| compound | space group | system | method | mean atomic volume [Å³ per atom] |
|---|---|---|---|---|
| Ti3Pd5 | P4/mmm, tetragonal | uniaxial strain ε = -1.2% along [100] | PET-OMat-S (machine-learned potential) | 16 |